Simulation summary

Task: estimate the DFT (r2SCAN) result for CNNbZr (P3m1, trigonal).
Answer: DOS within ~0.2 eV of E_F 0.178 states/eV per atom, Fermi velocity averaged over the Fermi surface 4.881 10⁵ m/s, isotropically averaged Drude plasma energy 3.310 eV, free-carrier plasma energy in the ab plane 2.801 eV, unscreened plasma frequency along c 4.145 eV and (ρλ)_avg over directions 26.29 10⁻¹⁶ Ω m²

Q: What does DFT (r2SCAN) give for AlB2-type B2Nb (P6/mmm, hexagonal)?
A: The DOS within ~0.2 eV of E_F is 0.336 states/eV per atom, the Fermi velocity averaged over the Fermi surface is 8.428 10⁵ m/s, the isotropically averaged Drude plasma energy is 8.620 eV, the free-carrier plasma energy in the ab plane is 8.482 eV, the unscreened plasma frequency along c is 8.889 eV and the (ρλ)_avg over directions is 6.038 10⁻¹⁶ Ω m².

Q: What does DFT (PBEsol) give for hcp Hf (+3% shear strain between [0001] and [11-20])?
A: The DOS within ~0.2 eV of E_F is 0.808 states/eV per atom, the isotropically averaged Drude plasma energy is 4.214 eV, the (ρλ)_avg over directions is 13.46 10⁻¹⁶ Ω m², the strain energy per atom is 2.898 meV per atom and the shear stress τ is 1.458 GPa.

Task: estimate the revPBE result for AlGeHPb (P3m1, trigonal).
Answer: DOS within ~0.2 eV of E_F 0.131 states/eV per atom

Q: What does WC give for Al3P2Sb (P3m1, trigonal) (on the lattice of Al3P2As)?
A: The DOS within ~0.2 eV of E_F is 0.070 states/eV per atom.

Q: What does vdW-DF-C09 give for Mo (at 2.5 GPa)?
A: The DOS within ~0.2 eV of E_F is 0.624 states/eV per atom and the Fermi velocity averaged over the Fermi surface is 8.037 10⁵ m/s.

Q: What does DFT (PBEsol) give for CHf2N2Nb (P3m1, trigonal) (on the lattice of Hf2ZrCN2)?
A: The DOS within ~0.2 eV of E_F is 0.306 states/eV per atom, the isotropically averaged Drude plasma energy is 6.489 eV, the free-carrier plasma energy in the ab plane is 6.939 eV, the unscreened plasma frequency along c is 5.478 eV, the (ρλ)_avg over directions is 9.184 10⁻¹⁶ Ω m² and the ρλ perpendicular to the c-axis is 7.926 10⁻¹⁶ Ω m².

Q: What does WC give for Al2CuIr (P4/mmm, tetragonal)?
A: The DOS within ~0.2 eV of E_F is 0.267 states/eV per atom and the Fermi velocity averaged over the Fermi surface is 7.228 10⁵ m/s.